Hf4NiBi2 (I4/mcm) | r²SCAN | volumetric mass density 12.65 g cm⁻³ | energy relative to the most stable decomposition products 10 meV per atom | atomization energy per atom 5.26 eV per atom | Fermi-level density of states 0.87 per eV per atom
LiGeNbO5 (Pnma, No. 62), (001) surface plane | r2SCAN+rVV10 | surface formation energy 0.93 J/m^2